DFT results

## Nb in the Cu matrix
r²SCAN results
concentration coefficient of the stacking fault energy (SFE): -1.70 mJ/m² per at.%
stacking fault energy (SFE) of the pure host: 51.1 mJ/m²
solute misfit volume: 8.15 Å^3